When the Mg_{i} defect in strontium niobium oxide SrNb8O14 [#55] is calculated with DFT (r2SCAN) (remark: may include the filling of a band), the binding energy of one added Mg atom is 1.11 eV and the voltage for one added Mg atom is 0.56 V.
When the Mg_{i} defect in barium calcium ruthenium oxide Ba3CaRu2O9 [#194] is calculated with DFT (r2SCAN), the binding energy of one added Mg atom is 0.52 eV, the voltage for one added Mg atom is 0.26 V, the volume that one added Mg atom takes up is 18.0 Å³ and the change of the cell's net moment with one Mg atom added is 0.00 μB.
We ran DFT (r2SCAN) on the Mg_{i} defect in iron germanide Fe5Ge [#164] (remark: with the framework broken) and found that its binding energy of one added Mg atom is -4.70 eV.
We ran DFT (r2SCAN) on the Mg_{i} defect in yttrium hafnium nitride YHf3N4 [#194] and found that its binding energy of one added Mg atom is -8.26 eV, its voltage for one added Mg atom is -4.13 V, its volume that one added Mg atom takes up is 18.0 Å³ and its change of the cell's net moment with one Mg atom added is 0.00 μB.
We ran DFT (r2SCAN) on interstitial Mg in Hf2B3 [Cmcm] (remark: with one B atom pushed out of its site, with the framework broken) and found that its binding energy of one added Mg atom is -6.33 eV.
We ran DFT (r2SCAN) on the Mg_{i} defect in ordered Ge0.3125Si0.6875 [#1] (remark: may include the filling of a band) and found that its binding energy of one added Mg atom is -2.40 eV and its voltage for one added Mg atom is -1.20 V.
We ran DFT (r2SCAN) on the Mg_{i} defect in silver tantalum oxide AgTaO3 [#167] (remark: may include the filling of a band) and found that its binding energy of one added Mg atom is -0.78 eV and its voltage for one added Mg atom is -0.39 V.
We ran DFT (r2SCAN) on the Mg_{i} defect in titanium vanadium carbide TiV2C2 [#71] and found that its binding energy of one added Mg atom is -3.67 eV, its voltage for one added Mg atom is -1.83 V, its volume that one added Mg atom takes up is 12.8 Å³ and its change of the cell's net moment with one Mg atom added is 0.00 μB.
We ran DFT (r2SCAN) on interstitial Mg in La2AgIn8 [P4/mmm] and found that its binding energy of one added Mg atom is 0.22 eV, its voltage for one added Mg atom is 0.11 V, its volume that one added Mg atom takes up is 18.7 Å³ and its change of the cell's net moment with one Mg atom added is 0.00 μB.
When the Mg_{i} defect in thortveitite-type Ge2O7Sc2 is calculated with DFT (r2SCAN) (remark: with the framework broken), the binding energy of one added Mg atom is 0.17 eV.
We ran DFT (r2SCAN) on the Mg_{i} defect in intermetallic Sc2NiAl8 [#123] and found that its binding energy of one added Mg atom is -1.66 eV, its voltage for one added Mg atom is -0.83 V, its volume that one added Mg atom takes up is 12.9 Å³ and its change of the cell's net moment with one Mg atom added is 0.00 μB.
We ran r²SCAN+rVV10 on the Mg_{i} defect in intermetallic Ca3Pd4Bi8 [#55] and found that its binding energy of one added Mg atom is -0.57 eV, its voltage for one added Mg atom is -0.28 V, its volume that one added Mg atom takes up is 30.3 Å³ and its change of the cell's net moment with one Mg atom added is 0.00 μB.
We ran r²SCAN+rVV10 on interstitial Mg in Y5SnTe5 [C2/m] and found that its binding energy of one added Mg atom is -0.12 eV, its voltage for one added Mg atom is -0.06 V, its volume that one added Mg atom takes up is -1.6 Å³ and its change of the cell's net moment with one Mg atom added is 0.00 μB.
When the Mg_{i} defect in pyrochlore Lu2O7Ru2 is calculated with DFT (r2SCAN) (remark: may include the filling of a band), the binding energy of one added Mg atom is 0.37 eV and the voltage for one added Mg atom is 0.18 V.
When the Mg_{i} defect in gallium bismuth phosphide Ga2BiP [#122] is calculated with r²SCAN+rVV10 (remark: with one Ga atom pushed out of its site, with the framework broken), the binding energy of one added Mg atom is -1.32 eV.
We ran DFT (r2SCAN) on the Mg_{i} defect in indium aluminum oxide In2Al4O9 [#165] (remark: with one Al atom pushed out of its site, with the framework broken) and found that its binding energy of one added Mg atom is -2.56 eV.